Simulation summary

According to r²SCAN+rVV10, Ga4AlN2As3 in Imm2 (remark: doubtful: it includes the strain energy of another functional's geometry) has a heat of formation of -0.4 eV atom⁻¹.